DFT results

Within PET-OMAD-S (machine-learned potential), orthorhombic SnSc2N (space group Immm, #71) (remark: doubtful: it relaxed to a cell whose proportions differ from the given one's by over 8%) is found to have a softest optical mode frequency at q = 0 (negative if unstable) of -48.28 cm-1.

cubic Sn2Rh (space group Fm-3m, #225) ((001) biaxial strain, ε∥ = +2%, ε⊥ = 0) was studied in rev-vdW-DF2, where its softest optical mode frequency at q = 0 (negative if unstable) equals 118.3 cm-1.

orthorhombic ordered Ba0.25Ca0.75O (space group Cmmm, #65) was studied in PBEsol, where its softest optical mode frequency at q = 0 (negative if unstable) equals 82.54 cm-1.

cubic SnAu4Ag (space group F-43m, #216) was studied in r2SCAN, where its softest optical mode frequency at q = 0 (negative if unstable) equals -53.03 cm-1.

Within r2SCAN, triclinic GaAlCdSe3Te (space group P1, #1) ((100)-plane biaxial strain: +1.5%) is found to have a softest optical mode frequency at q = 0 (negative if unstable) of 58.19 cm-1, an average ε∞ of 6.385 and a static refractive index n(0) averaged over directions of 2.527.

Within r2SCAN, tetragonal Al2BAs3 (space group I-4m2, #119) is found to have a softest optical mode frequency at q = 0 (negative if unstable) of 94.25 cm-1, a mean phonon thermal conductivity κph at a temperature of 300 K of 46.57 W/(m·K), a κL perpendicular to c at room temperature of 52.30 W/(m·K) and a directionally averaged lattice thermal conductivity at room temperature without isotope scattering of 46.89 W/(m·K).

Within HSE06, tetragonal AlNi6Zr (space group P4/mmm, #123) (8 GPa) is found to have a softest optical mode frequency at q = 0 (negative if unstable) of 150.1 cm-1.

orthorhombic AgIr2ScB2 (space group Cmmm, #65) was studied in PBEsol, where its softest optical mode frequency at q = 0 (negative if unstable) equals 13.86 cm-1.